According to r²SCAN, an O atom (bonded to 3 In and 1 Zn; 3.13 Å from the defect) at an O vacancy (charge 0; the missing O was bonded to 2 In and 2 Zn; nearest metals Zn at 1.5 Å, Zn at 1.9 Å, In at 1.9 Å, In at 2.4 Å and Ga at 3.5 Å) in a-InGaZnO4 (cooling rate 270 K/ps) (remark: such values missed their lab check; a learned potential made the glass) has a ¹⁷O quadrupolar coupling constant C_Q of -2.43 MHz and an asymmetry ηQ of the quadrupole coupling tensor of 0.15.